Calculated properties

r²SCAN+rVV10 shifted to the HSE06 gap run on CsAgScCl6 in C2 finished: refractive index at long wavelengths = 1.82, electronic permittivity = 3.33, refractive index at 589 nm = 1.95, birefringence at long wavelengths = 0.241, birefringence at 589 nm = 0.592, onset of direct absorption at 1 per μm = 1.87 eV
r2SCAN run on Ni3Al2Si in Cmmm finished: electrons per atom (filled shells, Ni 3d) = 8.9, band centre from the Fermi level (filled shells, Ni 3d) = -2.56 eV, electrons per atom (filled shells, Al 3p) = 2.4, band centre from the Fermi level (filled shells, Al 3p) = -4.94 eV, electrons per atom (filled shells, Si 3p) = 3.0, band centre from the Fermi level (filled shells, Si 3p) = -5.27 eV